First-principles data

BiAg2TeI3 (Amm2) / r2SCAN+rVV10 / calculated smallest valence-to-conduction band separation at the same k-point: 1.60 eV